According to r²SCAN, Li3NpS6V2 in C2/m, monoclinic has a minimum V–S interatomic distance of 2.46 angstrom, a minimum Li–S interatomic distance of 2.51 angstrom and a minimum Np–S interatomic distance of 2.65 angstrom.
At the r2SCAN+rVV10 level, As2BaPt in Cm, monoclinic shows an electron occupation of the 5p subshell per barium atom of 6.0, a band center ε_5p − EF of occupied Ba states of -14.17 eV, an electron occupation of the 5d subshell per platinum atom of 9.0, a band center ε_5d − EF of occupied Pt states of -3.77 eV, an electron occupation of the 4s subshell per arsenic atom of 1.7 and a band center ε_4s − EF of occupied As states of -11.34 eV.
According to r²SCAN, Ag5Ca2Mg in I4/mmm, tetragonal has a volume per atom of 21.2 A^3/atom.
At the HSE level, F2IMn in C2/m, monoclinic shows a size of the largest magnetic moment inside any manganese atomic sphere of 4.28 μ_B.
At the r2SCAN+rVV10 level, Se8Ta2Te in I422, tetragonal shows a G of 9.9 GPa, a Young's modulus of 26.6 GPa, a ν of 0.35, a crystal density of 6.47 g/cm^3, a bulk modulus −V(∂P/∂V) of 28.3 GPa and a universal anisotropic index of 22.
At the r²SCAN level, Mg2Rh3Zn in Cmmm, orthorhombic shows an average partial charge on magnesium by Bader partitioning of 1.59 e, an average partial charge on rhodium by Bader partitioning of -1.18 e and an average partial charge on zinc by Bader partitioning of 0.35 e.
According to r2SCAN+U, Dy2NiMnO6 in P21/c has an electric field gradient (EFG) Vzz at nickel nuclei of -1.64 ×10²¹ V/m², an electric field gradient asymmetry η at the nickel nucleus of 0.61, a magnitude of CQ(Ni) of 6.44 MHz, a position of the highest-frequency peak in the nickel NQR spectrum of 3.42 MHz, an electric field gradient (EFG) Vzz at manganese nuclei of 1.32 ×10²¹ V/m² and an electric field gradient asymmetry η at the manganese nucleus of 0.47.
According to r²SCAN, CaLaPd4 in F-43m has a wavelength at the reflectance minimum of 510 nm and a reflectance R(λ_dip) of 43 %.